KY6O6 (space group I4/mmm, #139) by r2SCAN+rVV10 → net magnetic moment 0.0 μB/atom
Ni2BeAl (space group Fm-3m) by r2SCAN → density 6.15 g/cm³, energy above competing phases 61 meV/atom, cohesive energy 4.68 eV/atom, states at Fermi level 0.51 per eV per atom
TaNi2Pd (space group P21/m, #11) by r2SCAN → bulk modulus 234 GPa
LaPd2Pb (space group Pmma) by r2SCAN → formation energy -0.8 eV/atom